{"formula": "CrMn3S6", "sg": "R-3", "xc": "DFT-PBEsol", "density of states within about 0.2 eV of the Fermi energy [states/eV per atom]": 0.510, "electron spin polarization in an energy window around EF [%]": 3.17, "highest spin moment of any atom [Bohr magnetons]": 2.329}
{"formula": "Ti3Si4C7", "sg": "R3m", "case": "+1.6% biaxial strain in the (0001) plane", "xc": "DFT-PBEsol", "volume [Å³/atom]": 11.7}